Simulation summary

At the r2SCAN level, CdAu2Al [Cm] shows a mean Cd-site bond distance (CN = 13) of 3.023 Å. At the r2SCAN level, Cd2GaAl2 [P2/m] shows a mean Cd-site bond distance (CN = 13) of 3.090 Å.